Computed values

a-WO3 vs. a-SiO2 substrate pair (the former modeling W native oxide with 4.1 OH/nm², the latter with 4.1 OH/nm²), initial uptake of tricarbonyl(trimethylenemethane)ruthenium after the inhibitor butylphosphonic acid (100 Pa; a layer with a one-molecule gap in each cell wherever it stays), precursor partial pressure 10 Pa by transition-state theory on rev-vdW-DF2//r2SCAN+rVV10 (no better than guessing on published processes) (remark: this method missed its lab check on sticking probabilities; first steps on ideal surfaces, not a film's selectivity; one patch of a glass that a learned potential made; the reference surface relaxed to a lower form; the slab has a lower form; this approach missed its lab check on selectivity; uptake on SiO2 may be too high; uptake on oxidised W is rough) -> log10 of the uptake rate on oxidised W over that on SiO2 (150 °C) 12.6